DFT results

## MgSiO3 (space group P63/mmc)
HSE06 results
calculated lowest direct bandgap: 5.68 eV
experimental value: MgSiO3 (enstatite, Pbca): band gap 8.8 eV (300 K, normal-incidence specular reflectance)

## Mg₃TiSe₅ (space group No. 11)
r2SCAN+rVV10 results
calculated lowest direct bandgap: 0.63 eV